Computed values

PBEsol gives B$_{4}$N$_{2}$PAs in P3m1, #156 (3 GPa) a softest optical mode frequency at q = 0 (negative if unstable) of 128.1 cm-1. r²SCAN predicts that CsRbNa$_{2}$Ti$_{2}$O$_{6}$ in Amm2, #38 has a softest optical mode frequency at q = 0 (negative if unstable) of 36.80 cm-1, a ⟨ε$_{∞}$⟩ of 3.310 and a direction-averaged n(0) of 1.819.